Simulation summary

NbCuCs2Se4 (Fddd), (100) slab, slab thickness = 5.7 Å by PBEsol -> mean nearest-neighbour (NN) spacing 2.656 angstrom, film thickness t from the outermost nuclear positions 6.394 angstrom, shortest nearest-neighbor distance 2.273 angstrom
ullmannite-type PdSbS, (001) slab, slab thickness = 12.5 Å by PBE -> mean nearest-neighbour (NN) spacing 2.508 angstrom, film thickness t from the outermost nuclear positions 10.95 angstrom, shortest nearest-neighbor distance 2.463 angstrom
FeS (P4/nmm), isolated sheet, number of layers: 4 by PBE+D3(BJ) (remark: doubtful) -> mean nearest-neighbour (NN) spacing 2.159 angstrom, thickness t measured between outermost atomic centres 17.16 angstrom, avg. interlayer spacing 4.904 angstrom
1T-TiSe2 (P-3m1), isolated sheet, number of layers: 3 by PBE+D3(BJ) -> mean nearest-neighbour (NN) spacing 2.543 angstrom, thickness t measured between outermost atomic centres 14.98 angstrom, avg. interlayer spacing 5.923 angstrom
SrCu2Sb2 (P4/nmm), (100) surface, 6.8 Å film by r2SCAN -> mean nearest-neighbour (NN) spacing 2.753 angstrom, film thickness t from the outermost nuclear positions 4.947 angstrom, shortest nearest-neighbor distance 2.553 angstrom
WS2 (P63/mmc), isolated sheet, number of layers: 3 by PBE+D3(BJ) -> mean nearest-neighbour (NN) spacing 2.409 angstrom, thickness t measured between outermost atomic centres 15.31 angstrom, avg. interlayer spacing 6.081 angstrom
Y2O3 (R-3c), (0001) slab, slab thickness = 10.1 Å by PBE -> mean nearest-neighbour (NN) spacing 2.174 angstrom, film thickness t from the outermost nuclear positions 8.703 angstrom, shortest nearest-neighbor distance 2.069 angstrom
ordered In0.5Ga0.5Bi (P3m1), (11-20) slab, slab thickness = 6.9 Å by PBEsol -> mean nearest-neighbour (NN) spacing 2.779 angstrom, film thickness t from the outermost nuclear positions 5.265 angstrom, shortest nearest-neighbor distance 2.721 angstrom
Ta2Si (I4/mcm), (101) slab, slab thickness = 9.7 Å by LDA -> mean nearest-neighbour (NN) spacing 2.548 angstrom, film thickness t from the outermost nuclear positions 8.116 angstrom, shortest nearest-neighbor distance 2.496 angstrom
Cu4Ni (C2/m), (001) slab, slab thickness = 10.9 Å by PBE -> mean nearest-neighbour (NN) spacing 2.490 angstrom, film thickness t from the outermost nuclear positions 9.558 angstrom, shortest nearest-neighbor distance 2.456 angstrom
NbSe2 (P63/mmc), isolated sheet, number of layers: 2 by PBE+D3(BJ) -> mean nearest-neighbour (NN) spacing 2.596 angstrom, thickness t measured between outermost atomic centres 9.460 angstrom, avg. interlayer spacing 6.089 angstrom
NbTiO4 (Cmmm), (100) slab, slab thickness = 13.2 Å by PBEsol -> mean nearest-neighbour (NN) spacing 1.908 angstrom, film thickness t from the outermost nuclear positions 12.79 angstrom, shortest nearest-neighbor distance 1.810 angstrom
GaIn2As3, film, in (11-20) orientation,, approximately 11 Å thick, {110} in cubic notation, with nitrogen replacing the outermost arsenic by PBE -> mean nearest-neighbour (NN) spacing 2.345 angstrom, thickness t measured between outermost atomic centres 8.482 angstrom, nearest-neighbor distance between a substituted site and the rest of the film 1.906 angstrom
GaZnNi2 (P4/mmm), (110) slab, slab thickness = 6.1 Å by PBEsol -> mean nearest-neighbour (NN) spacing 2.419 angstrom, film thickness t from the outermost nuclear positions 4.441 angstrom, shortest nearest-neighbor distance 2.351 angstrom
ordered ZnS0.2Se0.6Te0.2 (Imm2), (010) slab, slab thickness = 6.0 Å by PBEsol -> mean nearest-neighbour (NN) spacing 2.386 angstrom, film thickness t from the outermost nuclear positions 4.654 angstrom, shortest nearest-neighbor distance 2.276 angstrom
HfSi, film, in (100) orientation,, about 10 Å thick, with platinum in place of the outermost hafnium by PBEsol -> mean nearest-neighbour (NN) spacing 2.507 angstrom, thickness t measured between outermost atomic centres 7.872 angstrom, nearest-neighbor distance between a substituted site and the rest of the film 2.396 angstrom